| formula | symmetry | case | functional | remark | formation energy from the elements [eV per atom] | experiment |
|---|---|---|---|---|---|---|
| Ti3MoS4Se2Te2 | Cm, #8 | - | r2SCAN+D3(BJ) | - | -1.04 | - |
| MoReS3Te | Pm | sheet, 1 layer | vdW-DF2 | doubtful: it includes the strain energy of another functional's geometry | -0.29 | - |
| Ca2AgAu3Si2S8 | P2 | - | SCAN+rVV10 | doubtful: it includes the strain energy of another functional's geometry | -0.93 | - |
| Ba3Pb5Si4O16 | Pm, #6 | - | PBEsol | - | -2.37 | - |
| Ag2SbF8 | C2/m, #12 | - | SevenNet-l3i5 (machine-learned potential) | - | -1.81 | - |
| NbMoSe4 | C2/m, #12 | - | LDA | doubtful: it includes the strain energy of another functional's geometry | -0.78 | - |
| Pt5Cu6Zn | Immm, #71 | - | PET-OMat-S (machine-learned potential) | - | -0.20 | - |
| AlTa2W5 | Pm, #6 | - | RPA@r2SCAN | - | 0.00 | - |
| ordered NaBr0.2I0.8 | I4/mmm, #139 | - | r2SCAN+SOC | doubtful: it includes the strain energy of another functional's geometry | -1.64 | - |
| Ca4GeTe3S2 | P1 | - | TPSS | - | -1.53 | - |
| Na2ThF6 | P321 | - | r2SCAN | - | -3.84 | - |
| Sr2Ag2ZrS5 | C2/m | - | HSE06 | - | -1.48 | - |
| ordered Sn0.5Ge0.4Si0.1 | Cm, #8 | - | r2SCAN | - | 0.05 | - |
| Nb8In | I4/mmm, #139 | - | HSE06 | doubtful: it includes the strain energy of another functional's geometry | -0.02 | - |
| Sb4In2Se3S5Cl2 | P1 | - | PBEsol | - | -0.47 | - |
| ordered SrTe0.75Se1.25 | P1, #1 | - | r2SCAN | - | -1.44 | - |
| Zr6NiGe2 | P-62m, #189 | - | r2SCAN+rVV10 | doubtful: it includes the strain energy of another functional's geometry | -0.62 | - |
| AgTeI | C2/m, #12 | - | LDA | doubtful: it includes the strain energy of another functional's geometry | -0.22 | - |
| PBr5 (phosphorus pentabromide) | Pbcm, #57 | - | MACE-MPA-0 (machine-learned potential) | - | -0.55 | formation enthalpy -269.9 kJ/mol (298.15 K) |
| SrAu2Zn2 | I4/mmm | - | BEEF-vdW | - | -0.51 | - |
| In5GaSe3S3 | Cm | - | optPBE-vdW | doubtful: it includes the strain energy of another functional's geometry | -0.56 | - |
| 14H-lead iodide | - | 2D sheet, 1 monolayer | r2SCAN+rVV10+SOC | - | -0.85 | - |
| Li4OBrCl | Cmcm, #63 | - | LAK | doubtful: it includes the strain energy of another functional's geometry | -2.01 | - |
| Ruddlesden-Popper Rb3Cd2Cl7 | - | - | LDA | - | -1.81 | - |
| In8PAs3Sb4 | Pmm2, #25 | - | r2SCAN | - | -0.29 | - |
| Ba3Sr2CaO6 | C2, #5 | - | vdW-DF-C09 | doubtful: it includes the strain energy of another functional's geometry | -3.09 | - |
| V5S4 | I4/m, #87 | - | PBEsol | - | -1.06 | - |
| V2Mn3Al | P4/mmm, #123 | - | PBEsol | - | -0.30 | - |
| γ-H4NBr | P4/nmm | - | PET-OMat-S+D3(BJ) (machine-learned potential) | - | -0.70 | H4NBr (solid, Pm-3m): formation enthalpy -270.8 kJ/mol (298 K) |
| Ca2Cu3Al | P63/mmc, #194 | - | PET-MAD-S 1.6 (machine-learned potential) | - | -0.17 | - |
| Mg4Pt2PdAg | R-3m, #166 | - | PBEsol | - | -0.65 | - |
| CrAu8Ag2 | P-1, #2 | - | r2SCAN | not the ground state | -0.05 | - |